Calculated properties

Q: What does GFN1-xTB (tight binding) give for SiGe [#194]?
A: The volume is 23.2 Å³ per atom.

Q: What does rev-vdW-DF2 give for ruthenium diphosphide [#58] (constrained to the RuAs2 lattice)?
A: The calculated band gap is 0.48 eV.
In the lab, unstrained RuP2 (Pnnm) shows an optical gap of 1.0 eV (298 K, approximate, sintered sample, diffuse reflectance).

Task: estimate the HSE06@PBE result for Cs2PbGeI6 [#225] ((001) biaxial strain, ε = +3%).
Answer: calculated band gap 1.28 eV

Q: What does PBEsol give for PtCu2 [P-3m1]?
A: The near-Fermi-level density of states (DOS, window half-width ≈ 0.2 eV) is 0.360 states/eV per atom and the average electron speed at the Fermi level is 8.114 10⁵ m/s.

Task: estimate the PBEsol result for Cd3SiS [#156] (constrained to the Ca3SiS lattice).
Answer: near-Fermi-level density of states (DOS, window half-width ≈ 0.2 eV) 0.227 states/eV per atom

Task: estimate the PBE result for Mg3S2Se [P3m1] (at 4 GPa).
Answer: volume 22.7 Å³ per atom

Q: What does r²SCAN give for GaAlNAs [#25]?
A: The volume is 16.0 Å³ per atom.

Task: estimate the PBEsol result for PdS [P42/m] (on the lattice of PdSe).
Answer: mean nearest-neighbour distance 2.393 Å and mean distance d_avg of the 4 nearest atoms from the S site 2.433 Å